Q: What does r2SCAN+D3(BJ)-ATM give for the (010) facet of In₂B₂PAs₃ [Cm] (9.3 Å film)?
A: The ionization potential is 4.5 eV.

Q: What does r2SCAN give for the (11-20) facet of trigonal lithium hexafluorozirconate (7.5 Å film)?
A: The ionization potential is 8.0 eV.